Within SevenNet-0 (machine-learned potential), antiperovskite Cr3GaN (Pm-3m) (-2.4% (001) biaxial strain) is found to have a V/N of 11 Å³ per atom.
Within PET-OMat-S (machine-learned potential), TlZr (P4/nmm) is found to have a V/N of 24 Å³ per atom.